Calculated properties

r2SCAN+rVV10 run on zinc-doped wurtzite BeO (41.7% of cation sites), stress-free, one quasi-random Be28Zn20O48 cell, single domain (remark: not checked against measurements) finished: elastic constant C11 = 294 GPa, elastic constant C12 = 130 GPa, elastic constant C13 = 117 GPa, elastic constant C33 = 336 GPa, elastic constant C44 = 77 GPa
DFT (r2SCAN) run on Gd-doped polar orthorhombic ZrO2 (Pca2₁) with Gd on 6.25% of cation sites and charge-compensating vacancies on 1.56% of O sites, (001) film at +2% biaxial strain, one quasi-random Zr30Gd2O63 cell, single domain, axis 1 the long one and 3 along the polarization as counted from fluorite (remark: not checked against measurements) finished: elastic constant C11 = 222 GPa, elastic constant C22 = 341 GPa, elastic constant C33 = 346 GPa, elastic constant C23 = 110 GPa, elastic constant C13 = 71 GPa, elastic constant C12 = 66 GPa
DFT-LDA run on polar orthorhombic (Pca21) Hf0.5Zr0.5O2 with Er on 12.5% of the cation sites and compensating vacancies on 3.12% of the O sites, stress-free, one quasi-random Hf14Zr14Er4O62 cell, single domain, axis 1 the long one and 3 along the polarization as counted from fluorite (remark: not checked against measurements) finished: elastic constant C11 = 354 GPa, elastic constant C22 = 395 GPa, elastic constant C33 = 397 GPa, elastic constant C23 = 143 GPa, elastic constant C13 = 133 GPa, elastic constant C12 = 161 GPa
DFT (r2SCAN) run on polar orthorhombic (Pca21) Hf0.5Zr0.5O2 with Ce on 12.5% of the cation sites, (001) film at 0% biaxial strain, one quasi-random Hf14Zr14Ce4O64 cell, single domain, axis 1 the long one and 3 along the polarization as counted from fluorite (remark: not checked against measurements) finished: elastic constant C11 = 338 GPa, elastic constant C22 = 386 GPa, elastic constant C33 = 382 GPa, elastic constant C23 = 135 GPa, elastic constant C13 = 110 GPa, elastic constant C12 = 137 GPa